Calculated properties

At the hybrid DFT (HSE06) level, the tetragonal Ti8In (0 0 1) surface in I4/mmm, No. 139 (7.8 Å thick layer) shows a calculated band-gap energy of 0.00 eV.
According to BEEF-vdW, a (010) film of La3Bi7 (about 13 Å thick, with As for the outermost Bi) has a calculated band-gap energy of 0.00 eV.
According to DFT (PBEsol), the tetragonal Ti4MoIr5 (1 1 0) surface in P4/mmm, No. 123 (8.1 Å thick layer) has a calculated band-gap energy of 0.00 eV.
According to HSE12s, the orthorhombic SrMgAgAl2 (0 1 0) surface in Imm2, No. 44 (9.0 Å thick layer) has a calculated band-gap energy of 0.00 eV.
At the HISS level, orthorhombic TaPd2 in Fmmm, No. 69 shows a calculated band-gap energy of 0.00 eV.
At the hybrid DFT (HSE06) level, the trigonal MgAgCl3 (10-10) surface in P-31m, No. 162 (17.0 Å thick layer) shows a calculated band-gap energy of 4.58 eV.
According to hybrid DFT (HSE06), the monoclinic Ti3InN (0 1 0) surface in C2/m, No. 12 (4.1 Å thick layer) has a calculated band-gap energy of 0.00 eV.
At the r2SCAN50 level, monoclinic Bi2In2Te3S3 in Pm, No. 6 shows a calculated band-gap energy of 2.60 eV.